DFT results

formula  space group  functional  mass density [g/cm³]  formation energy with respect to competing phases [meV per atom]  atomization energy per atom [eV atom⁻¹]  D(E<sub>F</sub>) [per eV per atom]
GaTi<sub>53</sub>C<sub>27</sub>N<sub>27</sub>  P1  r2SCAN  5.19  31  6.88  0.31